DFT results

According to r2SCAN, Mn6ScGe6 in P6/mmm has a B0 of 139 GPa.
At the r2SCAN level, NiBe31O32 in Fmm2 shows a B0 of 209 GPa.
At the r²SCAN+U level, TiGaBiSrO6 in R3 shows a B0 of 124 GPa.
At the r²SCAN+rVV10 level, SnNi6TeSe in I4mm shows a B0 of 136 GPa.
According to r²SCAN+rVV10, MgAs2O6 in P-31m has a B0 of 157 GPa.
At the r2SCAN level, Ir7GaMg8F48 in R-3 shows a B0 of 31 GPa.
At the r2SCAN level, Lu2CH2 in P-3m1 shows a B0 of 109 GPa.
At the r2SCAN level, half-Heusler MgCuSb in F-43m shows a B0 of 75 GPa.
According to r²SCAN+rVV10, ZnPrCsTe3 in Cmcm has a B0 of 21 GPa.
At the r2SCAN level, Cu4TmGe2 in P42/mnm shows a B0 of 124 GPa.
According to r2SCAN, BiNbTi2 in P42/mmc has a B0 of 127 GPa.
According to r²SCAN+U+rVV10, VMoO5 (vanadyl molybdate) in P4/n has a B0 of 38 GPa.
According to r²SCAN+rVV10, Zr2AlN in P63/mmc has a B0 of 153 GPa.
According to r2SCAN, Zn2CdMg2Se5 in Imm2 has a B0 of 55 GPa.
According to PBEsol, KCaFe4P4 in P4/mmm has a B0 of 76 GPa.
According to r²SCAN+rVV10, Ba2BiFeSe5 in Pnma has a B0 of 34 GPa.
According to r²SCAN+rVV10, CdAg2SiS4 in Pc has a B0 of 63 GPa.
According to r2SCAN, Pt2Pd3Sb in Cmmm has a B0 of 195 GPa.
According to r2SCAN, SrPbLa8Si6O26 in P3 has a B0 of 124 GPa.
According to r²SCAN+U, FeTi2O10P2 in P21/c has a B0 of 100 GPa.
According to r2SCAN, Pb2Pd7Ti in I4/mmm has a B0 of 132 GPa.
At the r2SCAN level, La4Ni3Ir in Pmm2 shows a B0 of 63 GPa.
At the r2SCAN level, MnCoP in Pnma shows a B0 of 172 GPa.
According to r²SCAN+rVV10, Cd3In2Se6 in R3 has a B0 of 34 GPa.
At the r2SCAN level, NbScN2 in R-3m shows a B0 of 270 GPa.
According to r²SCAN+U, Cr2BaO4 in Pmmn has a B0 of 129 GPa.
According to r²SCAN+rVV10, AlCdSbTe in R3m has a B0 of 49 GPa.
At the r²SCAN+rVV10 level, α-thorium dicarbide shows a B0 of 129 GPa.
At the r²SCAN+rVV10 level, Cu8Cd4Sn3RuTe8Se8 in Imm2 shows a B0 of 59 GPa.
At the r2SCAN level, Ga3Au3Ca in P21/m shows a B0 of 86 GPa.
According to r²SCAN+rVV10, AlCuGeSe4 in I-4 has a B0 of 49 GPa.
At the r²SCAN+rVV10 level, beta-Ga2O3 in C2/m shows a B0 of 186 GPa. Measurements on it find a bulk modulus of 185 GPa (β, Voigt average from measured single-crystal stiffnesses).